Compound, Space group, Theory, Calculated band-gap energy [eV]
Ba4RhAsBrCl, P2/m, HSE06, 1.18
W4NiGaC2, P-6m2, HSE12s, 0.00